[PBE+U] Gd3ZnGaS7 in P63: net spin moment = 1.75 μ_B/atom
[GGA-PBEsol] IrCo3 in Cmmm, -1.5% biaxial strain in the (001) plane: net spin moment = 1.11 μ_B/atom